Calculated properties

Calculations on a surface Hf atom (bonded to 4 O and 2 F, and to Br of the adsorbate; 1.1 Å below the adsorbate-free surface's top heavy atom) beside intact adsorbed HBr on fluorinated (001)-oriented m-HfO2 slab with 7.6 bridge-bonded F atoms per nm² (0.95 nm⁻² coverage) with r²SCAN+rVV10 (remark: one of several forms of this termination; the surface is metastable, as it has a lower form; at best metastable, as a reacted form is lower) yield a smallest bonded Hf–O distance of 1.94 Å, a largest bond length d(Hf–O) of 2.20 Å, a smallest bonded Hf–F distance of 2.10 Å, a largest bond length d(Hf–F) of 2.14 Å and a distance from surface Hf to the bonded Br atom of the adsorbate of 3.03 Å.